DFT results

At the transition-state theory on PBEsol with r2SCAN+rVV10's prefactor level, a single adsorbed gold atom on (111)-oriented iridium strained 3% in biaxial tension (remark: not checked against measurements) shows a single-path hopping rate in the most favourable direction at 25 °C of 7.4e+08 s⁻¹, a single-path hopping rate in the most favourable direction at 100 °C of 3.3e+09 s⁻¹, a single-path hopping rate in the most favourable direction at 250 °C of 1.8e+10 s⁻¹ and a single-path hopping rate in the most favourable direction at 400 °C of 4.7e+10 s⁻¹.
At the ωB97M-V/SMD//B3LYP-D4 level, the intermediate in the aqueous cleavage of the Si-O bond of Si(CH3)2-O in the ring Si(CH3)2O(SiH2O)3 (a cluster model of a low-k organosilicate) by HF (3 further explicit waters, etchant at 1 mol/L, associative path; at this point: adduct) shows a Wiberg bond order (WBO) of the silicon–oxygen bond to the leaving group of 0.61, a partial charge on the central Si from IAO population analysis of 1.67 e, an IAO partial charge of the leaving oxygen atom of -0.97 e and a Wiberg bond index (WBI) for the new Si-F bond of 0.37.
At the RPBE//r2SCAN+rVV10 level, the reaction Sn(HCOO)4* → Sn vacancy + Sn(HCOO)4(g) at a top Sn atom (originally bonded to 5 O and 1 F) on fluorinated rutile SnO$_2$ (110) facet with 9.3 × 10¹⁴ F atoms/cm² (1.29 nm² cell) (remark: not checked against measurements; a state may be metastable; sensitive to the slab's thickness) shows an E$_{des}$ of the etch product of -0.20 eV.
According to RPBE, an ordinary Al–O bond near the interface between the Al$_2$O$_3$ film and the Si(001) surface (1.8 Å into the amorphous Al2O3 from interface 1, the upper (001) face of Si against Al2O3, total charge 0, reaction: Al-O + H2O → Al-OH + H-O) (remark: one path at one site in one model; an end point may not be fully relaxed; more than one step, with one saddle converged; not checked against measurements) has a backward barrier of 0.81 eV.
According to r2SCAN with semicore states, an O atom (bonded to 3 In and 1 Zn at 2.15 to 2.33 Å) in amorphous In-Ga-Zn oxide (In:Ga:Zn = 5:1:6) (defect-free, quenched sample 5) (remark: such values missed their lab check; a learned potential made the glass) has a ¹⁷O C_Q of 3.52 MHz.
At the PBEsol level, the band of the bend of OH bonded to Si (mixed with the motion of the slab's own bonds; Si-O stretch of OH bonded to Si; the 2nd highest in wavenumber of 3 such; one mode per cell) at the reacting site before the step O-H* + SiMe2(NMe2)2 → O-SiMe(NMe2)2* + CH4 on amorphous SiO$_2$ with 4.1 OH/nm² (1.5 nm² cell) (remark: such values missed their lab check in r2SCAN+rVV10; one small patch, and a learned potential made the glass; less sure, as it couples to atoms that were held) shows a harmonic frequency of 853 cm-1.
According to RPBE, O$_2$ on the bare ruthenium (10$\bar{1}$0) surface (coverage 1.09 per nm², intact) (remark: the same calculation in r2SCAN+rVV10 missed its lab check; at best metastable, as a reacted form is lower in r2SCAN+rVV10) has an E$_{ad}$ (negative values indicate attraction to the surface) of -1.41 eV.
At the r2SCAN+rVV10//rev-vdW-DF2 level, SiH$_2$Cl$_2$* → SiH$_2$Cl* + Cl* on NiSi(111), Ni/Si termination, 1.9 OCH(CH3)CH2NMe2 per nm² precoverage (1.54 nm² cell, dmap: 1-dimethylamino-2-propoxide) (remark: the same calculation in rev-vdW-DF2 missed its lab check on clean surfaces' barriers; the layer has a lower arrangement that the search missed; the barrier may be too high, as the path starts above the reactants' lowest state; only an estimate, as no saddle converged; the clean surface's cell may differ in width; the clean surface's value is doubtful; it binds differently on the clean surface) shows a change in transition-state energy from the clean surface, with both energies relative to the gas of 0.24 eV.
According to HSE06, a defect pair of the vacancy and substitutional germanium in cubic diamond (C) (charge 0, spin 1, about D3d symmetry, nucleus: C with 4 C at 1.53 to 1.55 Å, 2.44 Å from the atom with the most spin, mean of 12 alike) has a principal ¹³C hyperfine coupling constant of smallest magnitude of 3.37 MHz, a ¹³C hyperfine tensor eigenvalue with the second-largest absolute value of 3.45 MHz, a ¹³C hyperfine principal value A$_{zz}$ (largest in magnitude) of 7.28 MHz and a part of the ¹³C hyperfine constant a$_{iso}$ due to core-electron spin polarization of -1.25 MHz.
According to r2SCAN with a full core hole, a hydroxyl's O at interstitial H (charge +1) in amorphous In-Zn oxide (In:Zn = 1:1) (remark: such values missed their lab check; a learned potential made the glass; some sites aren't minima in HSE06; some sites include a lasting rearrangement of the glass) has a ⟨E$_{onset}$⟩ of the O K edge (mean of 28 sites, σ$_{abs}$ = 0.25 Mb, broadening 1 eV, aligned to exp. ZnO peak) of 533.16 eV, a minimum O K-edge absorption onset over 28 sites (cross-section threshold 0.25 Mb, 1 eV broadening, calibrated to the measured ZnO peak) of 532.30 eV, a highest site-resolved O K-edge NEXAFS onset (28 sites, threshold of 0.25 Mb, spectra broadened by 1 eV and calibrated to the experimental peak of ZnO) of 533.90 eV, a spread (1 s.d.) of the X-ray absorption onset at the oxygen K edge among 28 sites of 0.42 eV, an O K-edge absorption onset averaged over the 9 sites bonded to 2 In and 1 Zn (0.25 Mb threshold, 1 eV broadening, calibrated to the measured ZnO peak) of 533.07 eV and an O K-edge XAS onset energy averaged over the 8 sites coordinated by 3 In (at a cross section of 0.25 Mb, broadened by 1 eV, aligned to the experimental ZnO peak) of 532.86 eV.
According to r2SCAN+rVV10 on rev-vdW-DF2 geometries, an ordered monolayer of the silanetriol C10H7F17O3Si (O-H* + R-Si(OH)3 → O-Si(OH)2R* + H2O, R = 1H,1H,2H,2H-perfluorodecyl) on Si(111), with one OH on each top Si atom (3.13 molecules per nm², 2 per cell) (remark: not checked against measurements; the silanes aren't cross-linked) has an energy change per molecule on reaction of the gas with the uncoated surface (negative if energy is released) of -1.81 eV.
At the r2SCAN with HSE06 band edges level, interstitial potassium in ceria (CeO$_2$) in Fm$\bar{3}$m, No. 225 (in the growth that favours it most, with chemical potentials relative to the elements of -0.71 eV for K) (remark: a lower state may be missing; not checked against measurements) shows a formation energy (charge +1, Fermi level at VBM) of 0.79 eV and a formation energy with the Fermi level at midgap of 2.60 eV.
According to rev-vdW-DF2, Mo(acac)3 adsorbed on Mo(110) precovered with 4.6 CH3 per nm² (1.75 nm² cell, acac: acetylacetonate) has a net adsorbate charge (Bader partitioning of the electron density) of -2.33 e, a ΔΦ$_{ads}$ of -0.57 eV and a harmonic ν$_{max}$ of the adsorbate of 3088 cm-1.
According to r2SCAN molecular dynamics, one impact of a neutral 75 eV Ar atom on fluorinated monoclinic HfO$_2$($\bar{1}$11) with 18.3 × 10¹⁴ F atoms/cm² (incident along the normal, on a line that passes 1.14 Å from F 1.0 Å above the top and 1.30 Å from Hf 0.5 Å below the top, slab at 0 K, depths below the host's highest atom, negative above it) (remark: one trajectory, not a mean) has an instantaneous penetration depth of the projectile at 22.3 fs of -0.31 angstrom, an instantaneous penetration depth of the projectile at 23.3 fs of -0.19 angstrom, an instantaneous penetration depth of the projectile at 102.3 fs of 1.43 angstrom, an instantaneous penetration depth of the projectile at 356.9 fs of 0.93 angstrom, an instantaneous penetration depth of the projectile at 578.7 fs of -1.52 angstrom and an instantaneous penetration depth of the projectile at 806.3 fs of -2.91 angstrom.
At the r2SCAN with HSE06 band edges level, niobium substituting for copper in cuprite (Cu$_2$O) (with the pure elements as reservoirs) (remark: not checked against measurements) shows a formation energy with the Fermi level at midgap of 0.06 eV and a ground-state defect charge for E$_F$ − E$_V$ = E$_g$/2 of 0.00 e.
At the harmonic transition-state theory on RPBE//rev-vdW-DF2 level, the reaction Ni(Me-amd)2* → Ni(Me-amd)* + Me-amd* on Al/Ni-terminated NiAl(110) precovered with 7.3 CH3 per nm² (1.64 nm² cell, Me-amd: N,N'-dimethylacetamidinate) (remark: the surface itself rearranges; a bond is so stretched that an adsorbate may be little more than its pieces; the layer rearranges into a higher form than its reference, and a lower one may exist; may be too fast, as any rise to the separated fragments isn't counted; the reactant is unbound in this method, so this means little) shows a log10 k$_{fwd}$ (s⁻¹) at 200 °C of 13.0, a log10 k$_{fwd}$ (s⁻¹) at 300 °C of 13.1 and a log10 k$_{fwd}$ (s⁻¹) at 400 °C of 13.1.